| Compound | Symmetry | System | Method | Remark | Formation energy [eV] |
|---|---|---|---|---|---|
| Mn₂Zn₅Ga | Pbam, no. 55 | neutral vacant zinc site (VZn) (site 3 of 3), 32-atom cell, from the pure elements | HSE06 | doubtful: it includes the strain energy of another functional's geometry | 0.76 |
| PtPd₃Se₈ | C2/m, no. 12 | neutral vacant palladium site (VPd) (site 1 of 2), 36-atom cell, from the pure elements | PET-MAD-S 1.6 (machine-learned potential) | doubtful: it includes the strain energy of another functional's geometry | 2.12 |